Calculated properties

compound & symmetry & method & calculated band-gap energy [eV] \\
\hline
Ag3AsS4 & Pmn21 & HSE06 hybrid DFT & 1.57 \\
NbHf2N3 & C2/m & HSE06 hybrid DFT & 0.00 \\
Os2OCl8 & C2/m & HSE06 hybrid DFT & 1.69 \\
CsKPtBi2 & Pmma & HSE06 hybrid DFT & 0.45 \\